DFT results

PBEsol run on LiScS₂(112̄0) [P6̄m2, no. 187], 4.3 Å film finished: surface energy γ = 0.4 J m⁻²
HSE06@PBE run on GaAlP2 [P3m1], (11-20) surface, 5.8 Å film finished: IP = 6.2 eV